DFT results

Within hybrid DFT (HSE06), V_Si near the nitrided SiO₂/4H-SiC interface on the polar faces (1.3 Å into the 4H-SiC from interface 2, the C face, (000-1), of 4H-SiC against nitrided SiO2, at a site bonded to 2 C + 2 N) (remark: one site in one model; includes a wider rearrangement of the stack; this method missed its lab check) is found to have a vertical -1-to--2 level measured from the valence band maximum of 4H-SiC of 3.62 eV, a relaxation energy after the vertical transition from charge -1 to -2 of 0.61 eV, a vertical -2-to--1 level measured from the valence band maximum of 4H-SiC of 2.39 eV, a relaxation energy after the vertical transition from charge -2 to -1 of 0.62 eV and a total mass-weighted displacement, -1/-2 of 1.3 amu^½ Å. Within DFT (r2SCAN), V_O near the a-La₂O₃/a-SiO₂ interface (5.9 Å into the amorphous SiO2 from interface 1, total charge +1, reaction: Si-H-Si → Si-Si + H on a nearby anion) (remark: one path at one site in one model; the products have a lower arrangement; only H's modes are counted; not checked against measurements) is found to have a zero-point energy contribution to the forward reaction barrier for hydrogen (¹H) of -0.065 eV, a zero-point energy contribution to the forward reaction barrier for deuterium of -0.046 eV, a ZPE correction to the reverse activation energy (H) of -0.155 eV, a ΔE_ZPE,rev (D) of -0.110 eV, a ΔZPE of reaction for H of 0.089 eV and a zero-point energy contribution to ΔE of reaction, with deuterium of 0.063 eV. The etch step (*O)3Si(CH3) + CF3(g) → (*O)3Si(CH2•) + CHF3(g) (CF3• taking H) on α-cristobalite SiO₂(101) surface with 4.9 single silanols/nm² (1.63 nm² surface cell) was studied in transition-state theory on rev-vdW-DF2//r2SCAN+rVV10 (remark: r2SCAN+rVV10 missed its lab check on barriers; a barrierless path may exist; semilocal DFT tends to lower or remove radicals' barriers), where its decadic logarithm of the barrier-crossing frequency per vacant site in s⁻¹ from the gas at 1 Torr and 25 °C equals -0.6, its decadic logarithm of the barrier-crossing frequency per vacant site in s⁻¹ from the gas at 1 Torr and 250 °C equals 0.5, its decadic logarithm of the barrier-crossing frequency per vacant site in s⁻¹ from the gas at 1 Torr and 600 °C equals 1.3, its decadic logarithm of the barrier-crossing rate constant in s⁻¹ from the adsorbed state at 25 °C equals 6.6 and its decadic logarithm of the barrier-crossing rate constant in s⁻¹ from the adsorbed state at 250 °C equals 8.7. the reaction Ir(acac)* + O* → Ir(CH3C(O)CHC(CH2)O)* + OH* on Ir(100) (acac: acetylacetonate) was studied in harmonic transition-state theory on optB88-vdW//rev-vdW-DF2 (remark: the same calculation in rev-vdW-DF2 missed its lab check on barriers), where its lg(kf/s⁻¹) at 200 °C, site-normalised, unit coverages equals 3.6, its lg(kf/s⁻¹) at 300 °C, site-normalised, unit coverages equals 5.2, its lg(kf/s⁻¹) at 400 °C, site-normalised, unit coverages equals 6.3 and its log10 of the site-normalized backward rate constant in s⁻¹ at unit coverages, 300 °C equals 0.9. Within HSE06 ΔSCF on r2SCAN geometries, an In atom (neighbours O at 2.04, 2.15, 2.16, 2.21 and 2.24 Å; nearest metal Zn at 3.15 Å; 2.49 Å from the defect) at an O vacancy (charge +2; the missing O was bonded to 3 In and 1 Zn; nearest metals Zn at 2.0 Å, In at 2.4 Å, In at 2.5 Å, In at 2.6 Å and In at 3.3 Å) in amorphous oxide of In and Zn in the atomic ratio 2:1 (remark: not checked against measurements; a learned potential made the glass; without the cell's charged background, about 0.2 eV higher per unit of positive charge) is found to have a core-electron binding energy shift ΔCEBE of In 3d from the In mean in the defect-free film of 0.28 eV. The reaction In(OCH3)* + CH3OH(g) → In(OCH3)2* + H* (on O) at a top In atom (originally bonded to 5 O) on bare (111) facet of bixbyite-structured In₂O₃ (1.78 nm² surface cell) was studied in RPBE//r2SCAN+rVV10 (remark: not checked against measurements; a state may be metastable), where its reaction energy of ligand uptake equals -0.06 eV. Within DFT (r2SCAN), S migration by the interstitial mechanism in TaN in P-62m (at rest S takes a site of N and pushes that atom out, at the highest saddle for diffusion along [001], S next to 4 Ta and 2 N, host Ta/N displaced off the lattice sites) is found to have a ħω_min of the three S normal modes (frozen host) of 35 meV, a S LVM energy (middle of 3 modes, fixed host) of 46 meV and a highest vibrational mode energy ħω of S (host atoms fixed) of 69 meV. B_Al-Ge_Al in wurtzite AlN in P6₃mc (defect charge -1, Cs point symmetry) was studied in RPBE at r2SCAN's lattice, where its minimum B-N bond distance at the defect site equals 1.395 angstrom. One NO molecule in porous low-k organosilicate glass (SiCOH) with two methyl groups per three Si atoms (simulated as Si₂₇C₁₈O₄₅H₅₄) (static geometry at the minimum-energy site of one simulation cell, centre 2.78 Å from the closest atom of the guest-free glass, closest contact O···H = 2.70 Å) was studied in r2SCAN+rVV10 (remark: the glass is a bond-switching model; the search can miss sites where the gas takes an electron or reacts), where its net Bader charge on the molecule equals -0.02 e, its integrated spin density on the molecule divided by the free-molecule value equals 0.99, its bond length of the molecule equals 1.166 angstrom, its max. glass-atom displacement equals 0.08 angstrom and its strain energy E_strain of the host glass equals 0.01 eV. Sc_Hf in monoclinic HfO₂ in P2₁/c (charge +1, spin 1, about C1 symmetry, nucleus: O with 1 Sc at 2.16 Å and 2 Hf at 2.16 to 2.23 Å, with the most spin) was studied in hybrid DFT (HSE06) (remark: a lower, rearranged state exists), where its p contribution to the site's PAW-sphere spin magnetisation equals 0.657 electrons. Within DD-PBE0 on HSE06 geometries, Hf_Al-V_O in α-Al₂O₃ in R-3c (charge 0, spin 1/2, about C1 symmetry, nucleus: Hf with 5 O at 2.02 to 2.34 Å, part of the defect and with the most spin) is found to have a site spin magnetisation (Voronoi-cell integration) of 0.533 electrons. the reaction Al(C2H5)(acac)* → Al(acac)* + C2H5* on Al-terminated NiAl(100) (acac: acetylacetonate) was studied in optB88-vdW//rev-vdW-DF2 (remark: the same calculation in rev-vdW-DF2 missed its lab check; the barrier may be far too high, as the top wasn't joined to the reactant; no saddle, as the path falls straight to the products), where its ΔE_max of the proposed path vs. adsorbed reactant equals 1.15 eV.